{"compound": "RbSn2F5", "space_group": "Imm2", "method": "r2SCAN+rVV10", "theoretical Kane energy at the minimum direct band gap [eV]": 3.62}
{"compound": "LuAgPb", "space_group": "F-43m", "method": "r²SCAN", "signed distance to the hull of all other phases (positive above) [meV per atom]": 11, "D(EF) [per eV per atom]": 0.13}
{"compound": "LiMg4Sb3", "space_group": "R-3m, No. 166", "method": "r2SCAN+rVV10", "magnetic moment per atom [μ_B/atom]": 0.00}
{"compound": "germanium(II) selenide", "space_group": "Cmcm, No. 63", "system": "gap: own, wavelength: 589, thickness: 500", "method": "an independent-particle absorption spectrum with spin-orbit coupling (PBE, with r2SCAN+rVV10's shift)", "theoretical SOC-included offset of the absorption edge above Eg [eV]": 0.40, "polarization-dependent absorption edge shift including spin-orbit effects [eV]": 0.31, "absorption coefficient at 589 nm with SOC [per μm]": 114.73, "maximum theoretical photovoltaic efficiency of a 500 nm thick absorber layer including spin-orbit coupling [%]": 10.7, "real part of the complex refractive index at 589 nm including spin-orbit effects": 5.01, "birefringence Δn at 589 nm including spin-orbit coupling": 1.618}
{"compound": "indium orthovanadate", "space_group": "I4_1/amd, No. 141", "method": "r²SCAN", "ion-clamped dielectric constant": 4.44, "minimum optical vibrational frequency [cm-1]": 47, "highest zone-centre vibrational frequency including the LO shift [cm-1]": 954, "width of the range with a negative dielectric constant within the 770–1250 cm⁻¹ window [cm-1]": 156}
{"compound": "caesium lithium molybdate", "space_group": "Cm, No. 8", "method": "r2SCAN+rVV10", "formation energy from the elements [eV/atom]": -2.34}
{"compound": "defect chalcopyrite cadmium selenogallate", "method": "r2SCAN+rVV10", "theoretical Kane energy at the minimum direct band gap [eV]": 7.80, "theoretical optical absorption edge minus bandgap [eV]": 0.06}
{"compound": "NbSe2Cl2", "space_group": "C2/m", "method": "r²SCAN", "density [g cm⁻³]": 4.28, "signed distance to the hull of all other phases (positive above) [meV per atom]": 2, "cohesion energy [eV/atom]": 3.94}
{"compound": "HgIn2Ga", "space_group": "R-3m", "method": "r²SCAN", "formation energy from the elements [eV/atom]": 0.03}
{"compound": "Sr2Au3Zn", "space_group": "Pmm2, No. 25", "method": "r2SCAN+rVV10", "flat-surface solar absorptance [%]": 38, "localised surface plasmon Q factor (−ε1/ε2) for 633 nm light": 0.45, "reflectance (633 nm) [%]": 48, "visible light transmission (VLT) at 10 nm film thickness [%]": 40, "variation of reflectance R with polarisation at 633 nm [points]": 45}
{"compound": "NaNbTe2", "space_group": "P6_3/mmc, No. 194", "method": "r²SCAN", "magnetic moment per atom [μ_B/atom]": 0.00}
{"compound": "NbBi4", "space_group": "P4/mcc", "method": "GGA-PBE", "formation energy from the elements [eV/atom]": -0.02}
{"compound": "silver metaniobate", "space_group": "R3c, No. 161", "method": "r2SCAN+rVV10", "formation energy from the elements [eV/atom]": -2.12}
{"compound": "CaCd2P2", "space_group": "P-3m1", "experiment": "density 4.87 g/cm³ (CaAl2Si2 type, X-ray density, X-ray diffraction)", "method": "r²SCAN", "density [g cm⁻³]": 4.84}
{"compound": "SrCaTl6", "space_group": "P4/mmm, No. 123", "method": "r²SCAN", "αV/3 at room temperature (r2SCAN, full QHA) [ppm/K]": 48.4, "r²SCAN percentage of the remaining modes' thermal expansion offset at room temperature by modes that stiffen with increasing volume [%]": 0.0}
{"compound": "Mg5HgGa3Al", "space_group": "P4mm, No. 99", "method": "r²SCAN", "formation energy from the elements [eV/atom]": -0.10}